First-principles data

Cd1 Cu2 S2 Si1 Te2 (No. 5)
functional: phonons at Γ and the response to a field (r2SCAN)
static permittivity, as AMSET was given it: 11.4
polar phonon's effective energy: 24 meV

Cd1 Mg4 Se5 (No. 156)
functional: phonons at Γ and the response to a field (r2SCAN+rVV10)
static permittivity, as AMSET was given it: 7.2
polar phonon's effective energy: 37 meV

CuIn5Se4S4 (C2), temperature: 600, bands: hse06, carriers: electrons, doping: 19
functional: phonons at Γ and the response to a field (r2SCAN)
static permittivity, as AMSET was given it: 10.8
polar phonon's effective energy: 24 meV

CsK(BH4)2 (R-3m)
functional: phonons at Γ and the response to a field (r2SCAN)
static permittivity, as AMSET was given it: 4.7
polar phonon's effective energy: 32 meV

KSb3O4Cl2 (Amm2)
functional: phonons at Γ and the response to a field (r2SCAN+rVV10)
static permittivity, as AMSET was given it: 28.6
polar phonon's effective energy: 38 meV

KAlSb4 (Pnma), temperature: 600, bands: hse06, carriers: electrons, doping: 19
functional: phonons at Γ and the response to a field (r2SCAN+rVV10)
static permittivity, as AMSET was given it: 13.0
polar phonon's effective energy: 17 meV

Cu1 K1 Se1 (No. 194)
functional: phonons at Γ and the response to a field (r2SCAN+rVV10)
static permittivity, as AMSET was given it: 9.1
polar phonon's effective energy: 23 meV

Ag2 Cd1 Ge1 S4 (No. 31)
functional: phonons at Γ and the response to a field (r2SCAN)
static permittivity, as AMSET was given it: 9.2
polar phonon's effective energy: 28 meV

Cs4 P2 Zn1 (No. 166)
functional: phonons at Γ and the response to a field (r2SCAN+U)
static permittivity, as AMSET was given it: 8.8
polar phonon's effective energy: 17 meV

Ba3 P1 Sb2 (No. 189)
functional: phonons at Γ and the response to a field (r2SCAN)
static permittivity, as AMSET was given it: 13.3
polar phonon's effective energy: 19 meV

3R-ZrCl2 (No. 160)
functional: phonons at Γ and the response to a field (r2SCAN+rVV10)
static permittivity, as AMSET was given it: 9.3
polar phonon's effective energy: 39 meV

Bi1 Rh1 Te1 (No. 198), temperature: 600, carriers: electrons, doping: 19
functional: phonons at Γ and the response to a field (r2SCAN+rVV10)
static permittivity, as AMSET was given it: 40.7
polar phonon's effective energy: 20 meV

As2 In2 Sr1 (No. 10)
functional: phonons at Γ and the response to a field (r2SCAN)
static permittivity, as AMSET was given it: 18.8
polar phonon's effective energy: 22 meV

tetradymite-type Bi2Te2Se, temperature: 600, carriers: holes, doping: 19
functional: phonons at Γ and the response to a field (r2SCAN+D4)
static permittivity, as AMSET was given it: 60.2
polar phonon's effective energy: 18 meV

As1 B1 O3 Sr3 (No. 194)
functional: phonons at Γ and the response to a field (r2SCAN+rVV10)
static permittivity, as AMSET was given it: 11.1
polar phonon's effective energy: 35 meV

Ga1 Na1 Te4 Zn2 (No. 121), temperature: 300, bands: hse06, carriers: holes, doping: 19
functional: phonons at Γ and the response to a field (r2SCAN)
static permittivity, as AMSET was given it: 10.2
polar phonon's effective energy: 22 meV

Ge1 In1 O3 (No. 162)
functional: phonons at Γ and the response to a field (r2SCAN)
static permittivity, as AMSET was given it: 8.8
polar phonon's effective energy: 63 meV

Ge2 Mg1 O3 (No. 62)
functional: phonons at Γ and the response to a field (r2SCAN)
static permittivity, as AMSET was given it: 54.0
polar phonon's effective energy: 47 meV

Y3GaS6 (Cmc21), temperature: 900, carriers: electrons, doping: 19
functional: phonons at Γ and the response to a field (r2SCAN+rVV10)
static permittivity, as AMSET was given it: 12.5
polar phonon's effective energy: 39 meV

Cu2 Mg1 Sn1 Te4 (No. 121)
functional: phonons at Γ and the response to a field (r2SCAN+rVV10)
static permittivity, as AMSET was given it: 13.5
polar phonon's effective energy: 24 meV

Be2 Te3 Zn1 (No. 9)
functional: phonons at Γ and the response to a field (r2SCAN+rVV10)
static permittivity, as AMSET was given it: 9.0
polar phonon's effective energy: 36 meV

Ag1 Ga1 Se3 Zn1 (No. 8)
functional: phonons at Γ and the response to a field (r2SCAN)
static permittivity, as AMSET was given it: 10.5
polar phonon's effective energy: 28 meV

spinel AgIn5S8
functional: phonons at Γ and the response to a field (r2SCAN)
static permittivity, as AMSET was given it: 13.1
polar phonon's effective energy: 36 meV

Ga1 N3 Sr3 (No. 176), temperature: 900, bands: hse06, carriers: holes, doping: 19
functional: phonons at Γ and the response to a field (r2SCAN)
static permittivity, as AMSET was given it: 14.1
polar phonon's effective energy: 48 meV